Simulation summary

crystal	symmetry	method	remark	result
Al5NAs4	Cm	r²SCAN	doubtful	reciprocal of the direction-averaged inverse hole effective mass 0.455 mₑ
Mg4Zn2Cd2TeSSe6	Cm, No. 8	GGA-PBEsol	-	reciprocal of the direction-averaged inverse hole effective mass 0.790 mₑ; ΔH_mix relative to Mg2ZnCdSSe3 (Cm) and Mg2ZnCdTeSe3 (Cm) 1.589 meV/atom
IrGeSe	P2_1, No. 4	HSE06	doubtful	reciprocal of the direction-averaged inverse hole effective mass 0.509 mₑ
CsRbCa2H6	Fm-3m, No. 225	GGA-PBEsol	-	reciprocal of the direction-averaged inverse hole effective mass 0.952 mₑ; polycrystalline shear modulus in the Voigt-Reuss-Hill approximation 20.43 GPa; polycrystalline Young's modulus (Hill) 48.39 GPa; highest Gamma-point phonon wavenumber of the calculated cell 1281 cm-1; ΔH_mix relative to RbCaH3 (Pm-3m) and CsCaH3 (Pm-3m) 0.560 meV/atom; ν (Hill average) 0.184